First-principles data

formula, space group, theory, result
Dy2Al3Si2, C2/m, r²SCAN, plasma frequency 4.30 eV; rms Fermi velocity 7.08 ×10⁵ m/s; resistivity times mean free path 19.9 ×10⁻¹⁶ Ω m²; lowest plasma frequency 3.87 eV; highest plasma frequency 4.60 eV; resistivity times mean free path along best axis 18.0 ×10⁻¹⁶ Ω m²
Y6Si2SbSe3, C2/m, r2SCAN+rVV10, plasma frequency 3.09 eV; rms Fermi velocity 7.10 ×10⁵ m/s; resistivity times mean free path 37.7 ×10⁻¹⁶ Ω m²; lowest plasma frequency 2.64 eV; highest plasma frequency 3.44 eV; resistivity times mean free path along best axis 31.8 ×10⁻¹⁶ Ω m²
cubic NdBe13, "Fm-3c, #226", r²SCAN, plasma frequency 4.08 eV; rms Fermi velocity 5.84 ×10⁵ m/s; resistivity times mean free path 18.6 ×10⁻¹⁶ Ω m²
tetragonal BaAuGa2Ge, "P4mm, #99", r²SCAN, plasma frequency 4.32 eV; rms Fermi velocity 7.00 ×10⁵ m/s; resistivity times mean free path 19.4 ×10⁻¹⁶ Ω m²; lowest plasma frequency 3.00 eV; highest plasma frequency 4.85 eV; resistivity times mean free path along best axis 15.3 ×10⁻¹⁶ Ω m²
Pu2ZnSi3, Fmmm, r²SCAN, plasma frequency 1.53 eV; rms Fermi velocity 1.49 ×10⁵ m/s; resistivity times mean free path 35.7 ×10⁻¹⁶ Ω m²; lowest plasma frequency 1.30 eV; highest plasma frequency 1.78 eV; resistivity times mean free path along best axis 27.7 ×10⁻¹⁶ Ω m²
tetragonal CaIrCuSi2, "I-4m2, #119", r²SCAN, plasma frequency 5.05 eV; rms Fermi velocity 6.48 ×10⁵ m/s; resistivity times mean free path 13.1 ×10⁻¹⁶ Ω m²; lowest plasma frequency 4.79 eV; highest plasma frequency 5.18 eV; resistivity times mean free path along best axis 12.5 ×10⁻¹⁶ Ω m²
monoclinic Ba2Cu2Al3, "C2/m, #12", r²SCAN, plasma frequency 3.77 eV; rms Fermi velocity 5.30 ×10⁵ m/s; resistivity times mean free path 19.8 ×10⁻¹⁶ Ω m²; lowest plasma frequency 3.42 eV; highest plasma frequency 4.30 eV; resistivity times mean free path along best axis 17.2 ×10⁻¹⁶ Ω m²
Fe3Nb(PO4)6, R3, r2SCAN+U, plasma frequency 0.57 eV; rms Fermi velocity 0.79 ×10⁵ m/s; resistivity times mean free path 130 ×10⁻¹⁶ Ω m²; lowest plasma frequency 0.30 eV; highest plasma frequency 0.89 eV; resistivity times mean free path along best axis 57.6 ×10⁻¹⁶ Ω m²
orthorhombic RuIrGaAl, "Pmmm, #47", r²SCAN, plasma frequency 6.39 eV; rms Fermi velocity 8.86 ×10⁵ m/s; resistivity times mean free path 11.2 ×10⁻¹⁶ Ω m²; lowest plasma frequency 6.38 eV; highest plasma frequency 6.43 eV; resistivity times mean free path along best axis 10.7 ×10⁻¹⁶ Ω m²
tetragonal Y2NiZnC, "P4/mmm, #123", r²SCAN, plasma frequency 3.99 eV; rms Fermi velocity 3.92 ×10⁵ m/s; resistivity times mean free path 12.9 ×10⁻¹⁶ Ω m²; lowest plasma frequency 3.79 eV; highest plasma frequency 4.36 eV; resistivity times mean free path along best axis 10.4 ×10⁻¹⁶ Ω m²
monoclinic La2PdCu6Al3, "P2/m, #10", r²SCAN, plasma frequency 4.17 eV; rms Fermi velocity 4.92 ×10⁵ m/s; resistivity times mean free path 15.0 ×10⁻¹⁶ Ω m²; lowest plasma frequency 3.51 eV; highest plasma frequency 4.91 eV; resistivity times mean free path along best axis 11.2 ×10⁻¹⁶ Ω m²
Zr2Zn3, Fdd2, r²SCAN, plasma frequency 2.31 eV; rms Fermi velocity 2.40 ×10⁵ m/s; resistivity times mean free path 23.5 ×10⁻¹⁶ Ω m²; lowest plasma frequency 1.87 eV; highest plasma frequency 2.56 eV; resistivity times mean free path along best axis 19.7 ×10⁻¹⁶ Ω m²